{"compound": "CuO", "space_group": "No. 131", "system": "biaxially strained by +1.5% in the (100) plane", "method": "PET-MAD-S 1.6 (machine-learned potential)", "lowest zone-centre optic mode frequency (negative when imaginary) [cm⁻¹]": 169.5}